First-principles data

Formula & Space group & System & Functional & Remark & Result \\
\hline
MgZn2WO6 & R3 & V_Zn (q = 0) (3-fold site), 40-atom supercell, referenced to the pure elements & HSE & doubtful: it includes the strain energy of another functional's geometry & ΔE_f 6.10 eV \\
AuPd2InSn2 & P-3m1 & - & PET-MAD-S 1.6 (machine-learned potential) & - & min. optical phonon freq. at Γ (imag. as negative) 38.30 cm^-1 \\
IrNiSi & P4/nmm & - & GGA-PBEsol & - & elastic stiffness coefficient c33 429.6 GPa; elastic stiffness coefficient c44 70.14 GPa; Hill-averaged Poisson ratio 0.369; aggregate compressional wave velocity V_P 5.362 km s⁻¹; transverse acoustic velocity v_T in polycrystalline form 2.442 km s⁻¹; Debye temperature derived from elastic moduli 355.8 K \\
PdAu3Sn6 & P2_1/c & (001) facet, 4.8-Å-thick slab & GGA-PBEsol & - & calculated band gap 0.00 eV \\
BaSr2TiAl2O9 & P-3m1 & - & MS2 & doubtful: the average over energy may be far from the value at the Fermi level itself, and can even change the other way & average DOS within approximately ±0.4 eV of the Fermi level 0.606 states/eV per atom \\
La2Pd3AuP4 & C222 & Te_P (site 2 of 3), site fraction 1/12 & r²SCAN & - & average DOS within approximately ±0.4 eV of the Fermi level 0.359 states/eV per atom \\
Ti2Fe & I4/mmm & - & r2SCAN+rVV10 & - & average DOS within approximately ±0.2 eV of the Fermi level 1.053 states/eV per atom; avg. Fermi velocity v_F 2.624 10⁵ m/s \\
VCdI4 & - & neutral vanadium on the iodine site (next to 1 Cd and 2 V) in a sheet, 36-atom supercell, referenced to the pure elements & GGA-PBEsol & doubtful & ΔE_f 4.49 eV \\